Simulation summary

## NaSrAs (F$\bar{4}$3m)
AFQMC results
energy of cohesion: 2.880 eV per atom

## CoAg$_{5}$ (P4/mmm)
PBEsol results
remark: without LO-TO splitting
top zone-centre optical mode: 213 1/cm

## V$_{3}$GaO$_{8}$ (Cm), under uniaxial strain of -3.6% in the [010] direction
r²SCAN results
a-axis length: 12.23 angstrom
lattice parameter b: 3.537 angstrom
lattice parameter c: 6.531 angstrom
ρ: 4.328 g/cm3
average nearest-neighbour interatomic distance: 1.777 angstrom
smallest first-neighbour distance of oxygen: 1.658 angstrom

## Ta$_{3}$VC$_{4}$ (Pm$\bar{3}$m)
PBEsol results
cell volume per atom: 11 Å³/atom

## Ga$_{3}$Al$_{5}$As$_{4}$Sb$_{4}$ (R3m)
r²SCAN results
remark: without LO-TO splitting
top zone-centre optical mode: 374 1/cm

## Cd2Hg2ZnS5 (I-4m2), -1.5% biaxial strain in the (001) plane, other dimensions held
PET-OMat-S (machine-learned potential) results
remark: without LO-TO splitting
top zone-centre optical mode: 290 1/cm

## ordered In$_{0.5}$Al$_{0.5}$Sb (R3m), -0.75% equibiaxial strain in (0001)
GLLB-SC results
calculated minimum direct band gap: 0.995 eV

## KTlS (P21/m)
HSE06 results
remark: without LO-TO splitting
top zone-centre optical mode: 205 1/cm